Simulation summary

DD-r²SCANH with spin-orbit coupling predicts that tetragonal ZnBe3Te4 (space group I-42m, no. 121) has an excess of the least direct gap over the band gap by DD-r2SCANH of 0.00 eV.

DD-r²SCANH with spin-orbit coupling predicts that monoclinic HfGe2MoTe3O2F16 (space group C2, no. 5) has an excess of the least direct gap over the band gap by DD-r2SCANH of 0.00 eV.

DD-r²SCANH with spin-orbit coupling gives monoclinic CsSb2O4(PO4) (space group C2/m, no. 12) an excess of the least direct gap over the band gap by DD-r2SCANH of 0.15 eV.

DD-r²SCANH predicts that LiAlSi2C3 (space group Cmc21) has an excess of the least direct gap over the band gap by DD-r2SCANH of 0.00 eV.

DD-r²SCANH with spin-orbit coupling predicts that YInSe3 (space group Cmc21) has an excess of the least direct gap over the band gap by DD-r2SCANH of 0.00 eV.

DD-r²SCANH gives CsNdSe2 (space group R-3m) (remark: 4f levels left out) an excess of the least direct gap over the band gap by DD-r2SCANH of 0.58 eV.

DD-r²SCANH with spin-orbit coupling predicts that MgSc2Te4 (space group R-3m) has an excess of the least direct gap over the band gap by DD-r2SCANH of 0.62 eV.

DD-r²SCANH with spin-orbit coupling gives orthorhombic In3Al7Sb10 (space group C222, no. 21) an excess of the least direct gap over the band gap by DD-r2SCANH of 0.06 eV.

DD-r²SCANH with spin-orbit coupling predicts that monoclinic PbBi4Si5O18 (space group Pm, no. 6) has an excess of the least direct gap over the band gap by DD-r2SCANH of 0.12 eV.

DD-r²SCANH with spin-orbit coupling gives tetragonal Ba3Lu2O5Cl2 (space group I4/mmm, no. 139) an excess of the least direct gap over the band gap by DD-r2SCANH of 0.00 eV.

DD-r²SCANH with spin-orbit coupling predicts that rhombohedral SrZrN2 (space group R-3m, no. 166) has an excess of the least direct gap over the band gap by DD-r2SCANH of 0.53 eV.